First-principles data

formula	symmetry	functional	remark	E_form [eV per atom]
rhombohedral Mg4CdTe5	R3m	r²SCAN+SOC	doubtful: it includes the strain energy of another functional's geometry	-0.95